[r²SCAN+rVV10] pristine β-Si3N4(0001), surface Si atom (bonded to 3 N, and to C of the adsorbate; 0.3 Å below the adsorbate-free surface's top heavy atom) beside reacted Pt(MeCp)Me3 (split into C9H15Pt (on N and Si) and H (on N)), coverage 0.67 per nm² (remark: the surface is metastable, as it has a lower form; other products may be lower): minimum bond distance r_min(Si–N) = 1.67 Å, longest Si-N bond distance = 1.79 Å, bond length between surface Si and adsorbate C = 1.88 Å
[rev-vdW-DF2 on r²SCAN+rVV10 geometries] SiO2 glass with six Si atoms per OH group (represented by Si36O75H6), one NO molecule, at one cell's bottleneck, in a ring of 10 Si and 10 O atoms, centred 2.34 Å from the nearest atom of the undisturbed glass, closest contact N to O 2.51 Å (remark: not checked against measurements; the glass is a bond-switching model; the search can miss sites where the gas takes an electron or reacts): percolation barrier for permeation through the glass, measured from the free gas = 0.34 eV, ETS − E_min for diffusion (TS: highest point of the easiest path through the glass, min: lowest-energy site) = 0.65 eV
[rev-vdW-DF2] surface reaction cyclo[C(CH2CH3)CH2CH2CH2CH](ads) → cyclo[C(CH2CH3)CH2CH2CHCH](ads) + H(ads) on CoSi2(110) with mixed Co/Si termination (remark: not checked against measurements): energy of reaction with all species adsorbed separately = 0.36 eV
[PBEsol on r²SCAN geometries] hafnium diboride [P6/mmm], Y impurity, rich limits set by the pure elements or spontaneous vacancies, ignoring other compounds (remark: the same calculation in r2SCAN missed its lab check; may not be converged with the cell's size; this route is in doubt): equilibrium activation energy for diffusion by the Hf vacancy mechanism, relative to its most stable site (Hf-rich limit) = 11.90 eV, B-rich equilibrium activation enthalpy of diffusion via V_Hf, with its most stable site as the zero of energy = 8.66 eV